Simulation summary

DFT (PBEsol) predicts that ZrMn$_{2}$ Laves phase (10-10) (12.6 Å thick film) has a work function φ of 3.62 eV.